Computed values

## cubic Cu2O (111) surface (#224), slab thickness = 7.4 Å
vdW-DF2 results
E_surf: 0.87 J m⁻²

## monoclinic NbP2Ta (010) surface (#7), slab thickness = 14.1 Å
PBE results
remark: doubtful: it includes the strain energy of another functional's geometry
E_surf: 2.34 J m⁻²

## monoclinic AgAl3 (001) surface (#12), slab thickness = 14.9 Å
EAM (force field) results
E_surf: 1.03 J m⁻²

## trigonal C2FSc3 (11-20) surface (#164), slab thickness = 5.0 Å
MACE-MPA-0 (machine-learned potential) results
E_surf: 2.05 J m⁻²

## IrNi2Au (Pmmm), (110) surface, 8.7 Å film
PBEsol results
remark: doubtful: it includes the strain energy of another functional's geometry
E_surf: 1.94 J m⁻²

## low-cristobalite GaO4P (110) surface, slab thickness = 9.7 Å
PBE results
remark: doubtful: it includes the strain energy of another functional's geometry
E_surf: 0.63 J m⁻²

## rhombohedral Ag (0001) surface (#166), slab thickness = 14.0 Å
PBE+D3 results
remark: doubtful: it includes the strain energy of another functional's geometry
E_surf: 1.35 J m⁻²
experimental value: Ag (Fm-3m): mean surface energy 1.14 J/m² (crystal-vapour)

## tetragonal Cd5Se2Te3 (100) surface (#119), slab thickness = 9.0 Å
PBEsol results
E_surf: 0.28 J m⁻²